Computed values

1. SiH2Cl* on Co/Si-terminated CoSi(100) precovered with 8.5 Cl*/nm², 1.17 nm² cell: rev-vdW-DF2 (remark: the surface itself rearranges; the layer rearranges into a higher form than its reference, and a lower one may exist) shortest bond from adsorbate Si to surface Co 2.29 Å, shortest bond from adsorbate Si to surface Si 2.75 Å, shortest bond from adsorbate H to surface Co 1.58 Å, longest Si-H bond length within the adsorbate 1.70 Å, Si-Cl bond length within the adsorbate 2.08 Å